Within r²SCAN, Z-phase TaCrN ((100) biaxial strain, ε = +0.5%) (remark: without LO-TO splitting) is found to have a highest-frequency Γ mode without LO–TO splitting of 584 cm^-1. KAuS2 (space group Pmmm) was studied in PET-OMat-S (machine-learned potential) (remark: without LO-TO splitting), where its highest-frequency Γ mode without LO–TO splitting equals 318 cm^-1. MgZnCdBeSe4 (space group I-4) was studied in PBEsol (remark: without LO-TO splitting), where its highest-frequency Γ mode without LO–TO splitting equals 480 cm^-1. Within PET-MAD-S 1.6 (machine-learned potential), Cu3PS4 (space group P-43m) (in the Cu3PSe4 lattice) (remark: without LO-TO splitting) is found to have a highest-frequency Γ mode without LO–TO splitting of 371 cm^-1. Experimentally, unstrained Cu3PS4 (Pmn21) has a highest zone-centre phonon of 539 cm⁻¹ (298 K, A' mode, IR and Raman). Sc3Cu2Zn (space group P4/mmm) was studied in PBEsol (remark: without LO-TO splitting), where its highest-frequency Γ mode without LO–TO splitting equals 237 cm^-1. NaICl6 (space group R-3) was studied in PET-MAD-S 1.6+D3(BJ) (machine-learned potential) (remark: without LO-TO splitting), where its highest-frequency Γ mode without LO–TO splitting equals 280 cm^-1. Within EAM (force field), Ti3WPd2 (space group Cmmm) (3 GPa) (remark: doubtful: it relaxed to a cell whose proportions differ from the given one's by over 8%; without LO-TO splitting) is found to have a highest-frequency Γ mode without LO–TO splitting of 266 cm^-1. Within HSE06, YAlO3 (space group P2_1/m) (remark: without LO-TO splitting) is found to have a highest-frequency Γ mode without LO–TO splitting of 788 cm^-1. Within HSE06, Cd3Zn3S2Te4 (space group Cm) ((001) biaxial strain, ε = +0.5%) (remark: without LO-TO splitting) is found to have a highest-frequency Γ mode without LO–TO splitting of 273 cm^-1. Ti2Au (space group I4/mmm) was studied in HSE06 (remark: without LO-TO splitting), where its highest-frequency Γ mode without LO–TO splitting equals 317 cm^-1. L12 TiAl3 (space group Pm-3m) was studied in vdW-DF3-opt1 (remark: without LO-TO splitting), where its highest-frequency Γ mode without LO–TO splitting equals 348 cm^-1. Within SOGGA, Al5Sb3O3 (space group Pmm2) (remark: without LO-TO splitting) is found to have a highest-frequency Γ mode without LO–TO splitting of 1049 cm^-1. Ra2LaOsO6 (space group Fm-3m) was studied in PBEsol (remark: not the ground state; without LO-TO splitting), where its highest-frequency Γ mode without LO–TO splitting equals 746 cm^-1. Bi2O2Se (space group I4/mmm) (-3% biaxial strain in the (110) plane) was studied in r²SCAN (remark: without LO-TO splitting), where its highest-frequency Γ mode without LO–TO splitting equals 483 cm^-1. Within MACE-MPA-0 (machine-learned potential), CrSi (space group P2_13) (remark: without LO-TO splitting) is found to have a highest-frequency Γ mode without LO–TO splitting of 414 cm^-1. BaPd2Sn2 (space group C2/m) (+1.6% [100] uniaxial strain) was studied in r²SCAN (remark: without LO-TO splitting), where its highest-frequency Γ mode without LO–TO splitting equals 180 cm^-1. Ca2PdAu (space group Fm-3m) ((110) biaxial strain, ε = -1%) was studied in r²SCAN (remark: without LO-TO splitting), where its highest-frequency Γ mode without LO–TO splitting equals 219 cm^-1. VGeSb (space group I4mm) (in the VGeAs lattice) was studied in LDA (remark: without LO-TO splitting), where its highest-frequency Γ mode without LO–TO splitting equals 306 cm^-1. Within EAM (force field), D022 TaAl3 (space group I4/mmm) (+2.25% shear strain between [100] and [001]) (remark: without LO-TO splitting) is found to have a highest-frequency Γ mode without LO–TO splitting of 279 cm^-1. Ga6NP5 (space group Pmm2) was studied in GFN1-xTB (tight binding) (remark: without LO-TO splitting), where its highest-frequency Γ mode without LO–TO splitting equals 393 cm^-1. Within r²SCAN, Al4P3Sb (space group R3m) (+2.4% [0001] uniaxial strain) (remark: without LO-TO splitting) is found to have a highest-frequency Γ mode without LO–TO splitting of 444 cm^-1. Within r²SCAN, Sc2InYN4 (space group R3m) (remark: without LO-TO splitting) is found to have a highest-frequency Γ mode without LO–TO splitting of 624 cm^-1. Within LDA, RhNi3Al4 (space group Im-3m) (remark: without LO-TO splitting) is found to have a highest-frequency Γ mode without LO–TO splitting of 388 cm^-1. Within PBEsol, SrCu2S2 (space group P-3m1) (remark: without LO-TO splitting) is found to have a highest-frequency Γ mode without LO–TO splitting of 309 cm^-1. Al4Te3SeAt4 (space group P1) (0.5 GPa) was studied in r2SCAN+D3(BJ) (remark: without LO-TO splitting), where its highest-frequency Γ mode without LO–TO splitting equals 394 cm^-1. Within PBEsol, AgCuZnGeTe4 (space group I-4) (+1.5% equibiaxial strain in (001), other strain components zero) (remark: without LO-TO splitting) is found to have a highest-frequency Γ mode without LO–TO splitting of 207 cm^-1. Rh2AgCu3 (space group P4/mmm) was studied in PBEsol (remark: without LO-TO splitting), where its highest-frequency Γ mode without LO–TO splitting equals 257 cm^-1. Within HSE06, VMnZn (space group I4mm) (remark: without LO-TO splitting) is found to have a highest-frequency Γ mode without LO–TO splitting of 349 cm^-1. Within HSE06, Na6OS2 (space group P-3m1) (remark: without LO-TO splitting) is found to have a highest-frequency Γ mode without LO–TO splitting of 408 cm^-1. AuZn (space group Pm-3m) (on the lattice of AuCu) was studied in PBEsol (remark: without LO-TO splitting), where its highest-frequency Γ mode without LO–TO splitting equals 181 cm^-1. Within r²SCAN, In3Al3Sb2As4 (space group P3m1) ((11-20) biaxial strain, ε = -3%) (remark: without LO-TO splitting) is found to have a highest-frequency Γ mode without LO–TO splitting of 387 cm^-1. Sn6SiO8 (space group F-43m) was studied in LDA (remark: without LO-TO splitting), where its highest-frequency Γ mode without LO–TO splitting equals 836 cm^-1.